We ran DFT (r2SCAN) on Cu2Mg3Ca2 (space group C2/m) and found that its elastic modulus c44 is 41.8 GPa, its elastic modulus c55 is 19.1 GPa, its elastic modulus c66 is 27.5 GPa, its elastic modulus c15 is -0.5 GPa, its elastic modulus c25 is 2.6 GPa and its elastic modulus c35 is 3.3 GPa.

When YLa5Ca2 (space group I4/mmm) is calculated with DFT (r2SCAN), the mean net atomic charge of Ca from Bader analysis is 0.83 e, the mean net atomic charge of La from Bader analysis is -0.39 e and the mean net atomic charge of Y from Bader analysis is 0.27 e.